Within r²SCAN+U, NaCeSnCl6 (P-31c) is found to have a magnetization M of 0.11 Bohr magnetons per atom.